Calculated properties

With LDA, we obtain for ordered Hg$_{0.5}$Zn$_{0.5}$Te in P3m1, no. 156 (remark: doubtful: the gap is so narrow that the bands may be crossed or inverted) a theoretical E$_{gap}$ of 0.1 eV.